Computed values

ordered Hg0.6Zn0.4Se0.4Te0.6(11-20) surface (R3m), 8.9 Å film by r2SCAN+D3(BJ)-ATM → electron affinity (EA) 4.29 eV
BiSbTe2Se, two-dimensional crystal by revPBE+D3(BJ) → electron affinity (EA) 4.50 eV